DFT results

crystal; symmetry; method; lowest ω_opt(Γ) (< 0 if imaginary) [1/cm]
In2GaSb3; I-4m2; PBEsol+D3; 35.00